First-principles data

transition-state theory on ωB97M-V//r2SCAN+rVV10 gives bis(ethylcyclopentadienyl)ruthenium adsorbed on a full inhibitor layer of octylphosphonic acid (bound by OctPO3H2 + OH* → PC8H18O3* + H2O; 0.7 per nm²) on methylated amorphous SiO2 (a model of SiOCH), with 2.8 Si-CH3 and 1.4 OH per nm² (1.45 nm² cell, gas at 10 Pa) (remark: not checked against measurements; one patch of a glass that a learned potential made; the slab may have a lower form; with estimated vibrations) a log10 of the equilibrium fractional coverage by the intact molecule, ignoring reactions (250 °C) of -5.3.